DFT results

When rutile MoO2 (P42/mnm) (-3% uniaxial strain along [110]) is calculated with PW91, the net spin moment is 0.63 μB/atom.